Compound & Space group & Case & Functional & Result \\
\hline
Co2Pt4AuCu & #99 & - & PET-OMat-S (machine-learned potential) & bulk modulus 185 GPa \\
PuAl3 & Pm-3m & +3% biaxial strain in the (001) plane & r²SCAN & near-Fermi-level density of states (DOS, window half-width ≈ 0.4 eV) 0.963 states/eV per atom; maximum phonon frequency at Γ (simulation cell) 275.2 cm^-1; strain energy 14.37 meV atom⁻¹; average in-plane stress (tensile positive) 4.234 GPa \\